Simulation summary

Crystal, Space group, System, Functional, Remark, Result, measured
SrSO3, "P21/m, No. 11", "neutral O monovacancy (V_O) (site 1 of 2), 30-atom simulation cell", PBEsol, -, mean radial displacement of the defect's first coordination shell (positive outward) -0.180 angstrom; largest host-atom relaxation distance 0.188 angstrom, -
As, -, two-dimensional crystal, PBEsol, doubtful: the cell's symmetry or starting geometry may have kept it from a lower structure, length of lattice vector a 3.698 angstrom; lattice constant b 4.426 angstrom; geometric thickness (center to center of the outermost atoms) 2.402 angstrom, -
(11-20)-oriented Ga3P2Sb surface, "P3m1, No. 156", 8.0-Å-thick slab, PBEsol, -, VBM depth below vacuum 4.95 eV, -
ordered Hf0.8Zr0.2N, "I4/m, No. 87", "neutral N monovacancy (V_N) (next to 5 Hf and 1 Zr), vs. pure elements, 30 atoms/cell", PBEsol, -, defect formation enthalpy ΔH_f 3.58 eV, -
(0001)-oriented Na3As-type Na3Sb surface, -, 14.2-Å-thick slab, HSE06, -, VBM depth below vacuum 3.17 eV, "Na3Sb (P63/mmc): ionisation energy 3.1 eV (film, photoelectric threshold energy, photoemission threshold)"
Si2CGe, "R3m, No. 160", -, PBEsol, -, mean atomic volume 14.8 Å3/atom, -
(110)-oriented PbSnTe2 surface, "P4/mmm, No. 123", 16.2-Å-thick slab, PBE, -, VBM depth below vacuum 4.19 eV, -
Ti2NbMoN4, "P-3m1, No. 164", "Sb on the Mo site (Sb_Mo), substitution level 1/4", r²SCAN, -, length of lattice vector a 2.914 angstrom; cell length c 11.25 angstrom; average bond length at the dopant site (6 nearest neighbors) 2.356 angstrom; relative change in volume per atom 2.472 %, -
InGaAl2O6, P-3m1, "(10-10) surface, 8.2 Å film", PBEsol, -, VBM depth below vacuum 6.10 eV, -
Sn2S3Se, Cm, "sheet, 2 layers", PBE+D3(BJ), doubtful, electron effective mass m* 0.38 m_e, -
(001)-oriented ordered Hf0.5Ti0.5O2 surface, "P21, No. 4", 5.1-Å-thick slab, PBEsol, -, VBM depth below vacuum 4.77 eV, -
ordered In1.5Ga0.5O3, "R3, No. 146", -, PBEsol, -, length of lattice vector a 5.392 angstrom; cell length c 14.23 angstrom; density 7.092 g cm⁻³; average nearest-neighbor distance ⟨d_NN⟩ 2.050 angstrom; average distance from In to its 6 nearest neighbors 2.193 angstrom, -
(110)-oriented ScAgCdAl surface, "F-43m, No. 216", 4.7-Å-thick slab, PBEsol, -, work function φ 4.14 eV, -
(100)-oriented TiVO4 surface, "Cmmm, No. 65", 9.7-Å-thick slab, r²SCAN, -, calculated energy gap 0.00 eV, -
Ba3Al2Si2, "Immm, No. 71", "neutral antisite Al on the Si sublattice (Al_Si), vs. pure elements, 35 atoms/cell", r²SCAN, doubtful: it includes the strain energy of another functional's geometry, defect formation enthalpy ΔH_f 1.05 eV, -
WMoS3Se, "Cm, No. 8", "two-dimensional crystal, layer number N = 1", HSE06, doubtful, VBM depth below vacuum 5.83 eV, -
(110)-oriented AlSb surface, -, 4.4-Å-thick slab, HSE06@PBE, -, calculated minimum direct energy gap 2.195 eV, "bulk AlSb (F-43m): smallest direct gap 2.22 eV (300 K, optical)"
MoSeTe, "Pmn21, No. 31", "two-dimensional crystal, layer number N = 1", LDA, doubtful, electron affinity (EA) 5.06 eV, -
Ba2GeSe2Te2, "P21/m, No. 11", -, r²SCAN, -, mean nearest-neighbor distance d_NN(Te) 2.580 angstrom, -
(110)-oriented Ti4CN3 surface, "P4/mmm, No. 123", 6.3-Å-thick slab, PBEsol, -, work function φ 3.17 eV, -
(110)-oriented Ti3Mo4 surface, "C2/m, No. 12", 12.7-Å-thick slab, optB88-vdW, -, DOS within ~0.2 eV of E_F 1.192 states/eV per atom, -
LaAuAl3, I4mm, "Pt substituting for Au, 1 in 5", revPBE, -, DOS within ~0.4 eV of E_F 0.320 states/eV per atom, -
InVP2I2, "P-6m2, No. 187", "Cl on the I site (Cl_I), substitution level 1/8", PBE+D3(BJ), -, length of lattice vector a 3.743 angstrom; cell length c 12.24 angstrom; average bond length at the dopant site (3 nearest neighbors) 2.806 angstrom; relative change in volume per atom -1.679 %, -
NiSb2, Pnnm, -, PBEsol, -, DOS within ~0.2 eV of E_F 0.412 states/eV per atom, -